Simulation summary

| Compound | Symmetry | Functional | Elastic Debye temperature [K] |
|---|---|---|---|
| orthorhombic TiAg4 | Immm | r2SCAN | 261.4 |